DFT results

At the PBE0-D3(BJ) on r²SCAN+rVV10 geometries level, the reaction Mg-O + H2O → Mg-OH + H-O of one molecule with one Mg-O bond in MgAl<sub>2</sub>O<sub>4</sub> with an amorphous structure (at one 2.27 Å bond picked for a low transition state, with the attacked Mg bonded to 5 O, and the leaving O to 2 Al and 2 Mg at angles of 86°, 89° and 127° to the bond) (remark: the same calculation in r2SCAN+rVV10 missed its lab check on reaction energies; a learned potential made the glass; other bonds change too; the search is unsure in glasses with a metal) shows a reaction energy (from the free gas and the empty glass, negative if favourable) of -0.36 eV.
At the r²SCAN+rVV10 level, the reaction Hf(NMe2)4 → C8H23HfN4* + H* (by C-H scission; Hf(NMe2)4 = tetrakis(dimethylamido)hafnium) at a full inhibitor layer of chlorotrimethylsilane (bound by SiMe3Cl → SiC3H8Cl* + ½ H2; 1.9 per nm²), less one molecule per cell, on clean Ru(0001) (1.57 nm² cell) (remark: the inhibitors move aside, over an unknown barrier; the reference layer relaxed to a lower form) shows a Bader charge of the reacting Ru atom at the transition state of 0.06 e, a Bader charge of the reacting C atom at the transition state of 0.21 e and a Bader charge of the reacting H atom at the transition state of -0.03 e.
At the r²SCAN ΔSCF on r²SCAN+rVV10 geometries level, a surface O atom (bonded to 3 Mg, and to Hf of the adsorbate; 0.1 Å above the adsorbate-free surface's top heavy atom) beside the adsorbed product of the step O-H* + Hf(NMe2)4 → O-Hf(NMe2)3* + HNMe2 on hydroxylated (111) surface of MgO with a bridging OH coverage of 13.1 nm⁻² (coverage 1.09 per nm²) (remark: its lab check passed, but had no case like this; the product may have lower forms) shows a core-level O 1s binding energy (from the vacuum level of the adsorbate-free surface, calibrated to one measured line) of 531.90 eV, a core-level O 1s binding-energy shift (relative to the substrate's own line) of -0.33 eV, an initial-state part of the O 1s shift (relative to the substrate's own line) of 0.06 eV and a final-state (screening) part of the O 1s shift (relative to the substrate's own line) of -0.39 eV.
According to HISS, interstitial Mn in diamond-cubic Ge (space group Fd-3m) (net spin 5 μB at charge +2 and 4 μB at charge +1) (remark: this method missed its lab check) has a transition level above valence band (+2/+1) of 0.66 eV and a transition level below conduction band (+2/+1) of 0.40 eV.
According to transition-state theory on r²SCAN+rVV10, the reaction O-H* + SiH3(NMe2) → O-SiH3* + HNMe2 (first ligand exchange) on α-cristobalite SiO<sub>2</sub>(101) surface with 4.9 single silanol groups/nm² (1.63 nm² cell) (remark: this method missed its lab check on barriers) has a log10 of the rate of crossing the barrier in s⁻¹ (from the gas at 1 Torr, per free site, 100 °C) of 3.8, a log10 of the rate of crossing the barrier in s⁻¹ (from the gas at 1 Torr, per free site, 200 °C) of 3.0, a log10 of the rate of crossing the barrier in s⁻¹ (from the gas at 1 Torr, per free site, 300 °C) of 2.5, a log10 of the rate of crossing the barrier in s⁻¹ (from the gas at 1 Torr, per free site, 400 °C) of 2.1, a log10 of the rate constant of crossing the barrier in s⁻¹ (from the adsorbed state, 100 °C) of 6.2 and a log10 of the rate constant of crossing the barrier in s⁻¹ (from the adsorbed state, 200 °C) of 7.3.
At the optB88-vdW//rev-vdW-DF2 level, CrB-type vanadium monoboride (space group Cmcm, No. 63) (remark: not checked against measurements) shows a harmonic enthalpy of formation at 298 K of -0.815 eV/atom.
At the RPBE level, an Ag-vacancy complex (Ag<sub>Rh</sub>–V<sub>Rh</sub>) in face-centered cubic elemental rhodium (in the lowest form on its migration path) (remark: the same calculation in PBEsol missed its lab check) shows a relaxation volume of -1.1 Å³.
According to transition-state theory on r²SCAN+rVV10, the reaction Hf(NMe2)4 → C8H23HfN4* + H* (by C-H scission; Hf(NMe2)4 = tetrakis(dimethylamido)hafnium) at a full inhibitor layer of 3-hexyne (bound by hexyne → C6H9* + ½ H2; 2.7 per nm²) on clean Cu(111) (1.48 nm² cell, gas at 10 Pa) (remark: not checked against measurements; an unconfirmed saddle; the inhibitors move aside, over an unknown barrier; with estimated vibrations) has a Arrhenius activation energy of the reaction from the adsorbed state (250 °C) of 1.47 eV, a log10 of the prefactor of the reaction from the adsorbed state in s⁻¹ (250 °C) of 9.9, a log10 of the rate constant of the reaction from the adsorbed state in s⁻¹ (250 °C) of -4.2 and a log10 of the reaction probability per collision (250 °C) of -17.9.
At the transition-state theory on r²SCAN+rVV10 level, the reaction Si-OH + NH3 → Si-NH2 + H2O of one molecule with one Si-OH bond in amorphous SiO2 with one OH group to six Si (modelled as Si36O75H6) (at one 1.61 Å bond picked as typical, with the attacked Si bonded to 4 O, and the leaving O to 1 H and 1 Si at an angle of 119° to the bond) (remark: not checked against measurements; the glass is a bond-switching model; no tunnelling or back reaction) shows a log10 of the prefactor in s⁻¹ (including the zero-point term, 25 °C) of 14.5, a log10 of the rate constant in s⁻¹ (once the molecule is beside the bond, 400 °C) of 0.9, a log10 of the rate per bond in s⁻¹ (in equilibrium with the gas at 1 bar, 400 °C) of -4.6, a log10 of the prefactor in s⁻¹ (including the zero-point term, 400 °C) of 13.7, a log10 of the rate constant in s⁻¹ (once the molecule is beside the bond, 900 °C) of 6.1 and a log10 of the rate per bond in s⁻¹ (in equilibrium with the gas at 1 bar, 900 °C) of -0.2.
At the r²SCAN+rVV10 level, the etch step (*Si)3SiCl + Cl2(g) → (*Si)2SiCl2 + *SiCl (Cl2 breaking the Si-Si back bond) on Si(111) with one Cl bonded to every outermost Si atom (1.15 nm² cell) (remark: a ligand bridges two atoms, which the equation doesn't show) shows a zero-point correction to the reaction energy (from the separated reactants to the product) of 0.04 eV.
At the HISS level, the F dopant at the O site of amorphous In-Ga-O with cation ratio In:Ga = 1:2 (at an O site originally bonded to Ga at 1.84 Å, Ga at 1.88 Å, In at 2.17 Å) (remark: a learned potential made the glass; not checked against measurements; one site in one model) shows a reaction energy of filling the O vacancy (negative if favourable) (from ½F2, charge 0 when empty and +1 when filled, Fermi level at the conduction band minimum) of -4.63 eV and a reaction energy of filling the O vacancy (negative if favourable) (from ½F2, charge +2 when empty and +1 when filled, Fermi level at the conduction band minimum) of -3.73 eV.
At the r²SCAN+rVV10 level, a free-standing (-101) film of 8 cation layers cut from monoclinic (P21/c) HfO2 (with 1 × (3 O replaced by 2 N) on each face per 35 Å² cell) (remark: not checked against measurements) shows a surface energy (mean of both faces, relative to the crystal and free NH3 and H2O at 0 K) of 4.00 J/m², an energy relative to the bulk monoclinic (P21/c) phase and free NH3 and H2O at 0 K of 1081.6 meV per cation, an energy change from the bare film (per 3 O replaced by 2 N, taking up NH3 and giving off H2O, negative if favorable) of 4.646 eV, a magnitude of the difference between its faces' vacuum levels of 0.00 eV and a change in ionisation energy from the bare film (from the bulk band edge, mean of both faces) of -0.02 eV.
At the optB88-vdW//rev-vdW-DF2 level, the elementary step CH<sub>3</sub>C(CH<sub>2</sub>)CH<sub>3</sub>* + O* → CH<sub>3</sub>C(CH<sub>2</sub>)CH<sub>2</sub>* + OH* on Mo(110) (remark: the same calculation in rev-vdW-DF2 missed its lab check) shows an activation barrier from the separately adsorbed reactants of 1.32 eV.
According to LAK on r²SCAN geometries, a Ga atom (bonded to 4 O; 2.25 Å from the defect) at interstitial H (charge -1; as H on metal; nearest metals Ga at 1.5 Å, Ga at 2.3 Å, Ga at 3.0 Å, Ga at 3.4 Å and Ga at 3.5 Å) in glassy Ga<sub>2</sub>O<sub>3</sub> (remark: such values missed their lab check; a learned potential made the glass; usually not the lowest form at this charge; includes a lasting rearrangement of the glass) has a quadrupole coupling C_Q of ⁷¹Ga of 17.2 MHz.
According to DD-r²SCAN, an O substitutional on P (O<sub>P</sub>) in zincblende indium monophosphide (space group F-43m, No. 216) (in its lowest form at each charge) has a relaxation volume (charge 0) of -19.2 Å³, a slope of the formation energy with tensile biaxial strain in the (001) plane (charge 0) of 77 meV/% and a slope of the formation energy with tensile strain under uniaxial stress along [110] (charge 0) of 38 meV/%.
According to r²SCAN, Cu on Al's site in RuAl (space group Pm-3m) has a Bader charge of Cu of 0.06 e, a magnetic moment of Cu of 0.0 μB, a relaxation volume of -1.4 Å³, a shortest Cu-Ru distance of 2.56 Å and a shortest Cu-Al distance of 2.99 Å.
According to BEEF-vdW on rescaled rev-vdW-DF2 geometries, W-substituted NiSi<sub>2</sub>(111) (Si-terminated, one Si → W, site depth 3.0 Å) (W relaxes off the site) (remark: the same calculation in rev-vdW-DF2 missed its lab check on pure metals) has a substitution energy (W taken from solid W, Si returned to solid Si) of 1.38 eV and a segregation energy (from the like site 4.6 Å deep, negative if this site is favored) of 0.10 eV.
At the ωB97M-V//ωB97X-D3(BJ) level, the gas-phase dissociation GeMe(OH)⁻ → Ge(OH) + CH3⁻ (remark: not checked against measurements) shows a dissociation energy at 0 K of 2.96 eV.
According to scalar-relativistic r²SCAN, the isolated neutral Ti–Br diatomic system (lowest electronic state found, the interaction energy over the bare nuclei's repulsion) (remark: not checked against measurements) has a screening function (0.25 Å apart) of 0.186, a screening function (0.3 Å apart) of 0.146, a screening function (0.35 Å apart) of 0.118, a screening function (0.4 Å apart) of 0.0943, a screening function (0.45 Å apart) of 0.0742 and a screening function (0.5 Å apart) of 0.0594.
According to HSE06 on r²SCAN+rVV10 geometries, polar orthorhombic (Pca21) ZrO2 with Ce on 6.25% of the cation sites (clamped to the polar phase's (001) plane at -2% biaxial strain, in its own lowest orientation, one quasi-random Zr30Ce2O64 cell) (remark: not checked against measurements) has a highest filled level relative to the polar Pca21 film's (aligned at the anions) of -0.04 eV and a lowest empty level relative to the polar Pca21 film's (aligned at the anions) of -0.13 eV.
At the r²SCAN+rVV10 level, antipolar orthorhombic (Pbca) Hf0.5Zr0.5O2 with Sc on 6.25% of the cation sites and compensating vacancies on 1.56% of the O sites (clamped to the polar phase's (001) plane at -3% biaxial strain, in its own lowest orientation, one quasi-random Hf15Zr15Sc2O63 cell) shows an effective coordination number of O of 3.4 and a mean bond length of O of 2.128 Å.
At the ωB97M-V//ωB97X-D3(BJ) level, the gas-phase dissociation Si(NMe2)2(OiPr)⁻ → Si(NMe2)2 + OiPr⁻ (remark: not checked against measurements) shows a dissociation energy at 0 K of 2.40 eV.
According to LDA, polar orthorhombic ZrO<sub>2</sub> (space group 29) with cation-site Lu at 6.25% and compensating O vacancies on 1.56% of the O sublattice ((111) film at -2% biaxial strain, one quasi-random Zr30Lu2O63 cell, single domain, axis 1 the long one and 3 along the polarization as counted from fluorite) (remark: not checked against measurements) has an elastic constant C44 of 82 GPa, an elastic constant C55 of 88 GPa and an elastic constant C66 of 123 GPa.
At the ωB97X-D3(BJ) level, gaseous SnMe(NMe2)3⁻ (doublet, anion of: tris(dimethylamido)(methyl)tin) shows a zero-point energy of 7.557 eV.
According to HSE06, the Ti interstitial (Ti<sub>i</sub>) in monoclinic zirconium(IV) oxide (in the lowest form on its migration path) (remark: a rival form or path lies close; not checked against measurements) has a relaxation volume (charge +4, Fermi level at the valence band top) of 14.3 Å³ and a relaxation volume (charge +4, Fermi level at the conduction band bottom) of 12.0 Å³.
According to r²SCAN + SOC + Boltzmann transport with a constant mean free path, BaAu<sub>2</sub>Sb<sub>2</sub> (space group P2<sub>1</sub>/m, No. 11) (r2SCAN structure, axes b < a < c) (remark: not checked against measurements; without dispersion, so weakly bound layers or chains may lie too far apart) has a transverse orbital magnetoresistance Δρ/ρ (averaged over three axes, with field times mean free path at 100 T nm) of 2.7 %, a transverse orbital magnetoresistance Δρ/ρ (averaged over three axes, with field times mean free path at 1000 T nm) of 71 %, a longitudinal orbital magnetoresistance Δρ/ρ (averaged over three axes, with field times mean free path at 100 T nm) of 1.1 % and a longitudinal orbital magnetoresistance Δρ/ρ (averaged over three axes, with field times mean free path at 1000 T nm) of 22 %.
At the rev-vdW-DF2 level, one Ni dopant at a first-layer Al lattice site of the Al(111) slab shows a height of Ni above the clean surface's top atoms of -0.44 Å, a displacement of Ni from the lattice site of 0.44 Å, a distance from Ni to the nearest Al of 2.48 Å, a Bader charge of Ni of -1.39 e and a largest displacement of a host atom of 0.12 Å.
According to rev-vdW-DF2//r²SCAN+rVV10, the etch step *W + *OH + HCl(g) → *W-Cl + H2O(g) (HCl turning OH into H2O; once the site has reacted with 1 HCl) on W(110), with half a layer of O in threefold hollows (2×1) (1.13 nm² cell) (remark: not checked against measurements; a better way to the gas may need less) has a desorption energy of the gaseous product of 0.59 eV.
At the HSE06 ΔSCF on r²SCAN+rVV10 geometries level, a C atom (in C6H18HfN3; bonded to 3 H and N; one of 6 alike) of the adsorbed product of the step Si-H* + Hf(NMe2)4 → Si-Hf(NMe2)3* + HNMe2 on 4H-SiC(0001) surface with each topmost Si atom capped by one H atom (coverage 1.02 per nm²) (remark: its lab check passed, but had no case like this; the product may have lower forms) shows a core-level C 1s binding energy (from the vacuum level of the adsorbate-free surface, calibrated to one measured line) of 290.95 eV and a core-level C 1s binding-energy shift (relative to the substrate's own line) of 2.91 eV.
At the r²SCAN level, monoclinic ZrO<sub>2</sub>, space group P21/c, with Y on 12.5% and Ta on 12.5% of cation sites (stress-free, one quasi-random Zr24Y4Ta4O64 cell) (remark: not checked against measurements) shows an energy relative to the polar Pca21 phase of -32.5 meV per formula unit.
According to r²SCAN with half a core hole, an O atom (of a hydroxyl; neighbours In at 2.07 Å (which has 6 O), In at 2.26 Å (6 O); H at 0.984 Å; 0.98 Å from the defect) at interstitial H (charge +1; as a hydroxyl; nearest metals Ga at 2.4 Å, In at 2.6 Å, In at 2.9 Å, In at 3.1 Å and In at 3.3 Å) in amorphous indium gallium zinc oxide with an atomic ratio of In:Ga:Zn = 10:1:1 (remark: such values missed their lab check; a learned potential made the glass; includes a lasting rearrangement of the glass) has a shift of the onset of the O K-edge absorption (relative to the same atom without the defect) of 2.35 eV and a shift of the centroid of the O K-edge absorption (relative to the same atom without the defect) of 1.64 eV.
At the PBEsol level, Mg_6 on clean α-Al<sub>2</sub>O<sub>3</sub>(0001) (unreacted with the surface) (remark: the same calculation in r2SCAN+rVV10 missed its lab check; the flat form isn't level) shows an energy of the heaped or upright form less the flat-lying form of 0.69 eV.